According to r2SCAN, RbTaSI3Cl (P1) has a polycrystalline shear modulus in the Voigt-Reuss-Hill approximation of 4.79 GPa, an aggregate Young's modulus Y (VRH) of 11.75 GPa, a maximum phonon frequency at Γ (simulation cell) of 461.6 cm^-1, a ν (Hill average) of 0.228, a longitudinal sound velocity vl (polycrystalline) of 1.747 km/s and a vt (polycrystal) of 1.037 km/s.